Task: estimate the r2SCAN result for InAl3Ge4O14 (R-3m, no. 166).
Answer: electron effective mass 0.29 m_e

Task: estimate the mBEEF result for BiAcLi2RbSb (C2/m, no. 12) (remark: doubtful).
Answer: electron effective mass 0.61 m_e

Task: estimate the LDA result for In2Tl3I5 (C2/m, no. 12) (remark: doubtful).
Answer: electron effective mass 0.28 m_e

Q: What does AK13 give for TaNbVO6 (Cm) (remark: doubtful)?
A: The electron effective mass is 1.75 m_e.

Task: estimate the rVV10 result for a free-standing 2D crystal of Sn2O3 (C2/m, no. 12) (2 ML).
Answer: electron effective mass 0.52 m_e

Q: What does PBEsol give for Al4SnGeTe2 (I-4)?
A: The electron effective mass is 0.15 m_e.

Q: What does r²SCAN+D4 give for a free-standing 2D crystal of C3N2H4I (C2/m, no. 12) (2 ML)?
A: The electron effective mass is 5.65 m_e.

Q: What does HISS give for a sheet of PbO (P63mc) (1 layer)?
A: The electron effective mass is 0.55 m_e.